DFT results

Formula & Space group & System & Theory & Remark & Result \\
\hline
an adatom of H on free-standing monolayer SnSe (puckered) & - & - & r²SCAN+rVV10 with spin–orbit coupling & one charge is never the lowest in HSE06 (negative U); such values missed their lab check & (+1/0) CTL above the VBM 0.70 eV; (+1/0) CTL below the CBM 0.60 eV; charge-state transition energy E(+1/0) on the absolute vacuum scale -3.94 eV; (0/−1) CTL above the VBM 0.59 eV; (0/−1) CTL below the CBM 0.71 eV; charge-state transition energy E(0/-1) on the absolute vacuum scale -4.06 eV \\
Be_Sn point defect in suspended monolayer 1T-SnS$_2$ & - & - & DFT-HSE06 & one charge is never the lowest in HSE06 (negative U); such values missed their lab check & (0/−1) CTL above the VBM 2.54 eV; (0/−1) CTL below the CBM -0.02 eV; charge-state transition energy E(0/-1) on the absolute vacuum scale -4.90 eV; (−1/−2) CTL above the VBM 2.00 eV; (−1/−2) CTL below the CBM 0.52 eV; charge-state transition energy E(-1/-2) on the absolute vacuum scale -5.44 eV \\
α-quartz SiO2 & P3221 & Cr on Si's site, in its lowest form at each charge & DFT-HSE06 & not checked against measurements & (+1/0) CTL above the VBM 1.54 eV; linear pressure coefficient of ε(+1/0) − E$_{VBM}$ 41 meV/GPa; d[E$_C$ − ε(+1/0)]/dP 64 meV/GPa \\
substitutional NH$_2$ on the Se site in a freestanding 2H-WSe$_2$ monolayer & - & - & rev-vdW-DF2 & such values missed their lab check & (+1/0) CTL above the VBM 0.99 eV; (+1/0) CTL below the CBM 0.61 eV; charge-state transition energy E(+1/0) on the absolute vacuum scale -4.33 eV; (0/−1) CTL above the VBM 1.67 eV; (0/−1) CTL below the CBM -0.07 eV; charge-state transition energy E(0/-1) on the absolute vacuum scale -3.64 eV \\